First-principles data

- copper mercury aluminum telluride CuHg2AlTe4 (space group I-4): r²SCAN+rVV10 theoretical band gap 0.49 eV
- orthorhombic calcium hafnate (space group Pnma), ion: Cu, by: interstitial, directions: 1: a search for hops corrected in HSE06 (with a learned potential, which alone relaxed some or all structures) copper interstitial migration energy along the most favorable pathway (HSE06) 0.511 eV